{"compound": "cubic BaF₂ (110) on top of stannite Cu₂CdGeTe₄ (110)", "method": "r2SCAN+rVV10", "work of separation [J m⁻²]": 0.453, "minimum atom–atom distance between film and substrate [Å]": 2.00, "dipole potential step across the interface [eV]": -1.49}